monoclinic NbSeI₃ in #15, As-on-Se substitution, 1 of 8 replaced
functional: r2SCAN+D3(BJ)-ATM
net spin magnetic moment per cell: 1 μB
max. atomic spin moment ms: 0.360 μB

trigonal TlCdSbCl₆ in #149, neutral missing Cl atom, supercell size: 27 atoms, reference: pure elements
functional: PBEsol
defect formation enthalpy ΔHf: 2.67 eV

cobaltkieserite (H₂CoSO₅), N-on-O substitution (next to 1 H and 1 S), 10% N-doped
functional: LDA+U
net spin magnetic moment per cell: 7 μB
max. atomic spin moment ms: 2.970 μB

Y₃PtZn₃Si₂, thin (101̄0)-oriented layer, around 12 Å in thickness, indices relative to the ordered structure's axes, outermost Y exchanged for La
functional: HSE12
density of states within about 0.2 eV of the Fermi energy: 0.351 states/eV per atom

SrAl2Te4 in P4/nbm, (101) surface, 7.7 Å film
functional: HSE06
calculated band gap Eg: 2.50 eV

LaYBiSc3O9 in Cm
functional: LDA
remark: doubtful: it includes the strain energy of another functional's geometry
enthalpy of formation: -3.31 eV per atom

orthorhombic Hf₄NbMoN₆ in #38
functional: mBEEF
calculated band gap Eg: 0.00 eV

GaAlP2 in R-3m, (11-20) surface, 9.6 Å film
functional: SG4
IP: 5.10 eV

Ga7P4Sb3 in Cm, neutral Sb-on-P antisite (site 3 of 4), 42-atom cell, from the pure elements
functional: r2SCAN+rVV10
remark: doubtful: it includes the strain energy of another functional's geometry
defect formation enthalpy ΔHf: 0.42 eV

InGa7N8 in Pm, O substituting for N (site 7 of 8), 1 in 16
functional: r2SCAN+D3(BJ)
substitution energy E_sub: -0.73 eV

Ba4SrZn5 in P4/mmm, (110) surface, 5.6 Å film
functional: PBEsol
electron work function: 2.46 eV

PbS2 in Pa-3
functional: WC
remark: doubtful: it includes the strain energy of another functional's geometry
enthalpy of formation: -0.30 eV per atom

cubic Fr₂NaAsBr₆ in #225, Ti-on-As substitution, 1 of 4 replaced
functional: r2SCAN+rVV10
remark: doubtful: the run may have ended in a false, metastable or unconverged electronic or spin state
substitution energy E_sub: -3.74 eV

cubic Mn₂FeAs in #216, neutral missing Mn atom (next to 4 As and 4 Mn), supercell size: 32 atoms, reference: pure elements
functional: r2SCAN
remark: doubtful: the cells may be in different spin or electronic states, so their differences needn't come from the stated change
defect formation enthalpy ΔHf: -3.59 eV

Mg3Zn3S4Te2 in P3m1, As substituting for S (site 2 of 4), 1 in 12
functional: SOGGA
remark: doubtful
substitution energy E_sub: 1.58 eV

trigonal GaAlBP₃ in #156
functional: HSE06
calculated maximum bandgap in the neighbourhood of the Fermi energy: 1.636 eV
calculated E_gap (HOMO-LUMO): 1.636 eV

rhombohedral tin disulfide (SnS₂) in #166, atomically thin sheet, 3 monolayers
functional: PBEsol+D3(BJ)
electron affinity: 5.24 eV
measured: SnS2 (P-3m1): electron affinity = 4.16 eV (single crystal, 300 K, slight surface contamination, possible band bending, XPS and IPES)

tetragonal Rb₄IrO₄(100) surface in #87, slab thickness = 4.1 Å
functional: HSE06
remark: not the ground state
mean nearest-neighbor separation: 2.320 Å
z_max − z_min of the slab's atomic positions: 3.797 Å
minimum interatomic distance: 1.899 Å

tetragonal InGaAl₂P₄(100) surface in #121, slab thickness = 8.4 Å
functional: HSE12
calculated band gap Eg: 1.94 eV

monoclinic Ti₃MoN₂ in #12
functional: PBEsol
density of states within about 0.4 eV of the Fermi energy: 0.619 states/eV per atom

cubic barium iron tantalate (Ba₂FeTaO₆) in #225, Ni-on-Fe substitution, 1 of 4 replaced
functional: HSE06
remark: not the ground state
calculated E_gap (HOMO-LUMO): 0.000 eV
net spin magnetic moment per cell: 16 μB
max. atomic spin moment ms: 4.217 μB

tetragonal YGaAl₂ in #123, In-on-Al substitution, 1 of 16 replaced
functional: HSE06
density of states within about 0.4 eV of the Fermi energy: 0.298 states/eV per atom

Rb4TeSSe4 in Cm
functional: SG4
cell volume per atom: 33.4 A^3/atom

α-Sr2CrO4 in I4/mmm, (001) surface, 18.8 Å film
functional: LDA
density of states within about 0.2 eV of the Fermi energy: 0.401 states/eV per atom
spin polarization near the Fermi level: 87.15 %
max. atomic spin moment ms: 1.596 μB